DFT results

PBEsol+SOC gives the UFe2Si2(100) surface (I4/mmm) (3.9-Å-thick slab) a workfunction of 4.5 eV. GGA-PBEsol gives the (100) surface of Sr2TaO4 (I4/mmm) (6.0 Å film) a workfunction of 2.4 eV. GGA-PBEsol gives the MgRh4Se8(001) surface (F-43m) (15.6-Å-thick slab) a workfunction of 5.3 eV. r²SCAN gives the (010) surface of Co3Pt3Ni2 (Immm) (9.3 Å film) a workfunction of 5.0 eV. r2SCAN+D3(BJ)-ATM gives the LaYCu2Si2(11-20) surface (P-3m1) (6.2-Å-thick slab) (remark: doubtful: the cells may differ in a second way, such as a distortion that only some of them made, so their differences needn't come from the stated change) a workfunction of 3.8 eV. LDA predicts that a two-dimensional (2D) nanosheet of ZrSeHI (R3m) (layer count 3) (remark: doubtful) has a workfunction of 3.0 eV. r2SCAN-L gives the AuSn4Sb(001) surface (C2/c) (11.8-Å-thick slab) a workfunction of 4.1 eV. WC gives a (100) film of MnAu3 (about 8 Å thick, with Cu for the outermost Au) a workfunction of 3.6 eV.